B3LYP-D4/C-PCM gives the third transition state (TS3) in the aqueous hydrolysis of the Si-N bond of the SiF₃-NHSiH₃ cluster model of silicon nitride (4 further explicit waters, in pure water, associative path; at this point: H transfer) a Si-N distance (bond to the leaving group) of 1.796 Å and a magnitude of the imaginary frequency of 975 cm-1. B3LYP-D4/C-PCM predicts that INT2 for aqueous NH₃-assisted Si–N hydrolysis of the Si3N4 model cluster Si(NH₂)F₂-NHSiH₃ (3 further explicit waters, etchant at 1 mol/L, associative path; at this point: adduct) has a Si-N distance (bond to the leaving group) of 1.724 Å, a Si-O distance (new bond) of 1.654 Å and an angle between the new bond and the bond to the leaving group of 124 degrees. B3LYP-D4/C-PCM gives the second intermediate of Si–N bond scission in Si(NH₂)₂(OH)–NH₂ (silicon nitride cluster model) by H₃PO₄ plus H₃O⁺ in aqueous solution (3 further explicit waters, etchant at 1 mol/L, its parts already together, associative path; at this point: adduct) a Si-N distance (bond to the leaving group) of 1.928 Å. ωB97X-D3(BJ) predicts that the gas-phase reaction Hf(MeCp)2(CH3)2 + cyclo[NHSiH2NHSiH2] → Hf(NHSiH2NHSiH2(cyclo[C(CH3)CHCHCHCH]))(MeCp)(CH3)2 (second reactant: a molecular model of a silazane ring of two Si; surface modeled: silicon nitride) (remark: a structure keeps a stray imaginary mode) has a Si-N distance (reacting bond in the second reactant) of 1.73 Å, a Si-N Mayer bond order (reacting bond in the second reactant) of 1.05 and a Hirshfeld charge on the Si at the reaction site in the second reactant of 0.42 e. B3LYP-D4/C-PCM gives the first intermediate in the aqueous cleavage of the Si-N bond of Si(NH2)2(OH)-NH2 (a cluster model of silicon nitride) by HF with H3PO4 (3 further explicit waters, etchant at 1 mol/L, its parts already together, associative path; at this point: adduct) a Si-N distance (bond to the leaving group) of 1.713 Å, a Si-F distance (new bond) of 1.758 Å and an angle between the new bond and the bond to the leaving group of 91 degrees. B3LYP-D4/C-PCM predicts that the initial intermediate in aqueous-phase Si–N bond breaking by HF in the SiF₃–NHBH₂ cluster model of SiBN (3 further explicit waters, etchant at 1 mol/L, associative path; at this point: adduct) has a Si-N distance (bond to the leaving group) of 1.743 Å. B3LYP-D4/C-PCM predicts that the initial intermediate formed as H₃PO₄ with H₃O⁺ breaks the Si-N bond of the silicon nitride model cluster Si(NH₂)(OH)₂-NHSiH₃ in aqueous solution (3 further explicit waters, etchant at 1 mol/L, its parts already together, associative path; at this point: adduct) has a Si-N distance (bond to the leaving group) of 1.719 Å. B3LYP-D4/C-PCM predicts that the first intermediate in the aqueous cleavage of the Si-N bond of SiF3-NHSi(CH3)3 (a cluster model of SiCN) by water (3 further explicit waters, in pure water, associative path; at this point: adduct) has a Si-N distance (bond to the leaving group) of 1.712 Å, a Si-O distance (new bond) of 1.891 Å and an angle between the new bond and the bond to the leaving group of 92 degrees.